First-principles data

one Xe atom on free-standing pristine hexagonal bilayer SiO2 was studied in transition-state theory on rev-vdW-DF2 on r²SCAN+rVV10 geometries (remark: not checked against measurements; rough, by a factor of ten or more; no tunnelling), where its log10 of the rate of crossing the barrier through the sheet in s⁻¹ (per opening, from the gas at 1 bar, 25 °C) equals -46.6 and its log10 of the rate of crossing the barrier through the sheet in s⁻¹ (per opening, from the gas at 1 bar, 400 °C) equals -17.6.